PBEsol gives Ti2GeSi3 (C2) a shortest distance between two atoms of 2.534 Å.
PBE gives P substituting for Si (site 8 of 8) in Si8C7Ge (Pm) (12.5% P) (remark: doubtful) a density of states within about 0.4 eV of the Fermi level of 0.168 states/eV per atom.
PBE predicts that a (110) film of CsCl (about 14 Å thick, with I for the outermost Cl) has an electron affinity of 1.8 eV.
PET-MAD-S 1.6 (machine-learned potential) gives the point defect Vac_Mo⁰ in β-Mn-type Mo3Al2C (supercell size: 24 atoms, reference: pure elements) a formation energy of 2.0 eV.
As measured, TiN (Fm-3m) has a work function of 4.6 eV. PBE gives the (001) surface plane of osbornite (titanium mononitride) (film thickness 12.6 Å) a work function of 2.8 eV.
PBE+D3(BJ) predicts that Sc substituting for Nb (site 4 of 4) in Nb4Se7Te (P3m1) (1 in 12) has a lattice constant a of 3.472 Å, a lattice constant c of 24.72 Å, a mean distance from the doped site to its 6 nearest neighbours of 2.675 Å and a change in volume per atom of 1.095 %.
PBEsol predicts that CaMnBi2 (P4/nmm) (remark: not the ground state) has a net magnetic moment of 0.9 μB/atom.
r2SCAN gives the point defect Vac_Cu⁰ in fluorite-type Al2Cu (48-atom supercell, Cu-rich conditions) a formation energy of 1.7 eV.
PBEsol predicts that ordered LiTa0.5Nb0.5O3 (R-3) has a volume of 11 Å³/atom.
r2SCAN gives the point defect Se_S (5-fold site) in Ba2CuHgS4 (P4/mmm) (1 out of 16) a lattice constant a of 4.594 Å, a lattice constant c of 11.18 Å, a mean distance from the doped site to its nearest neighbour of 2.431 Å and a change in volume per atom of 0.693 %.
PBEsol predicts that the CoNi2Cu2(110) surface (I4/mmm) (film thickness 6.9 Å) has a computed band gap of 0.0 eV.
PBEsol predicts that InGaPAs (Pm) has a shear modulus (Hill average) of 36.17 GPa, a Young's modulus (Hill average) of 92.15 GPa, an energy of mixing from In2PAs and Ga2PAs in the Pmn21 structure of 14.24 meV/atom, a Poisson's ratio (Hill average) of 0.274, a Vickers hardness (empirical estimate) of 5.462 GPa and a longitudinal speed of sound in a polycrystal of 4.797 km/s.